Calculated properties

[r²SCAN+rVV10] monoclinic Sb2Te3 (antimony tritelluride) (space group C2/c), at 2 GPa: mean density of states in a window of roughly ±0.2 eV centred on EF = 0.372 states/eV per atom
[WC] trigonal FeNi5 (space group P-3m1), at 4 GPa: mean density of states in a window of roughly ±0.2 eV centred on EF = 1.350 states/eV per atom, spin polarization P close to the Fermi level = -74.40 %, largest single-site spin moment (m_max) = 2.587 μB
[DFT-r2SCAN] trigonal CoNi2Pd (space group P3m1), on the lattice of CoNi2Cu: mean density of states in a window of roughly ±0.2 eV centred on EF = 1.077 states/eV per atom, mean Fermi speed = 3.289 10⁵ m/s, spin polarization P close to the Fermi level = -72.95 %, largest single-site spin moment (m_max) = 1.956 μB
[DFT-PBEsol] Ti2VC3 (space group Immm): mean density of states in a window of roughly ±0.2 eV centred on EF = 0.331 states/eV per atom
[revPBE] orthorhombic ordered Hf0.5Ti0.5Si2 (space group Amm2): mean density of states in a window of roughly ±0.2 eV centred on EF = 0.243 states/eV per atom
[PBE+D3(BJ)] InBi3Te3 (space group R3m) (remark: doubtful: the average over energy may be far from the value at the Fermi level itself, and can even change the other way): mean density of states in a window of roughly ±0.2 eV centred on EF = 0.521 states/eV per atom
[DFT-PBEsol] hexagonal Ru2CoNi (space group P-6m2), on the lattice of Ru2PtNi: mean density of states in a window of roughly ±0.2 eV centred on EF = 1.225 states/eV per atom, spin polarization P close to the Fermi level = 12.96 %, largest single-site spin moment (m_max) = 1.228 μB, direction-averaged Drude plasma frequency = 5.677 eV, ab-plane unscreened plasma frequency = 6.390 eV, c-axis unscreened plasma energy = 3.874 eV
[SCAN] SrNbO3 (space group I4/mcm): mean density of states in a window of roughly ±0.2 eV centred on EF = 0.255 states/eV per atom